DD-PBE0 on HSE06 geometries predicts that substitutional Cl on the C site adjacent to substitutional Ga on the Si site in 4H-CSi (4H polytype, charge -1, spin 1/2, on the hexagonal site of C and the hexagonal site of Si, about C1 symmetry, nucleus: Si with 4 C at 1.88 to 1.89 Å and 1 Si at 2.64 Å, 2.64 Å from the atom with the most spin) has a net spin within the atom's Voronoi cell of 0.055 electrons.

DD-PBE0 on HSE06 geometries gives substitutional F on the O site adjacent to substitutional F on the O site in C-type O<sub>3</sub>Y<sub>2</sub> (charge -1, spin 1/2, about C1 symmetry, nucleus: Y with 6 O at 2.24 to 2.37 Å, 3.74 Å from the atom with the most spin) a net spin within the atom's Voronoi cell of 0.121 electrons.

DD-PBE0 on HSE06 geometries predicts that substitutional Ca on the Hf site adjacent to an O monovacancy in baddeleyite-type HfO<sub>2</sub> (charge -1, spin 1/2, on the O site with 3 Hf at a mean 2.08 Å, about C1 symmetry, nucleus: Hf with 6 O at 2.03 to 2.22 Å, with the most spin) has a net spin within the atom's Voronoi cell of 0.320 electrons.

DD-PBE0 on HSE06 geometries predicts that B on Si's site next to interstitial Ni in diamond cubic Si (space group Fd-3m) (charge 0, spin 1/2, about Cs symmetry, nucleus: Si with 4 Si at 2.35 to 2.37 Å, 4.68 Å from the atom with the most spin) (remark: another electronic state than HSE06's) has a net spin within the atom's Voronoi cell of 0.013 electrons.

r2SCAN on HSE06 geometries gives substitutional W on the Hf site adjacent to substitutional Y on the Zr site in ordered Hf<sub>0.5</sub>Zr<sub>0.5</sub>O<sub>2</sub> (space group Pc, No. 7) (polar orthorhombic phase, Hf and Zr in alternate (001) planes, charge -1, spin 1, about C1 symmetry, nucleus: Hf with 7 O at 2.03 to 2.26 Å, 3.48 Å from the atom with the most spin) a net spin within the atom's Voronoi cell of 0.004 electrons.